First-principles data

| compound | system | theory | remark | C_Q (e²qQ/h) of ¹⁷O [MHz] | η (EFG) |
|---|---|---|---|---|---|
| glassy InGaZnO₄ | O atom (bonded to 1 In, 1 Ga and 1 Zn; 2.38 Å from the defect) at interstitial H (charge -1; as a hydroxyl; nearest metals Zn at 2.3 Å, Zn at 2.5 Å, Ga at 2.6 Å, Zn at 2.6 Å and Ga at 2.7 Å) | r2SCAN | such values missed their lab check; a learned potential made the glass; metals trap two of the electrons, and in HSE06 such forms are almost never as stable as charge +1 | 4.14 | 0.49 |